AlB3NAs3 (space group Pm, No. 6); LDA; D(E) averaged from about 0.2 eV below to about 0.2 eV above EF: 0.227 states/eV per atom
MgPbSnSe3 (space group P3m1, No. 156); HSE06; calculated direct band gap: 0.625 eV
NaCl-type HfC; MS2; calculated band gap Eg: 0.00 eV
BaSrZr2O6 (space group P-6m2, No. 187); r²SCAN (remark: doubtful: the cell and its end members may not have kept one structure); mixing energy relative to BaZrO3 and SrZrO3 in the P63/mmc structure: 4.514 meV per atom
Cd2SeTe (space group I-42d, No. 122); SCAN+rVV10; E_f: -0.55 eV per atom
ScGa4AlP6 (space group P3m1, No. 156); PBEsol; E_f: -0.50 eV per atom
stannite Cu2ZnGeSe4 (space group I-42m, No. 121), -2% biaxial strain in the (001) plane; r²SCAN; lowest optical phonon frequency at Γ (imaginary shown as negative): 61.54 cm⁻¹
MgAu2SiTe4 (space group I-42m, No. 121); PBEsol; E_f: -0.17 eV per atom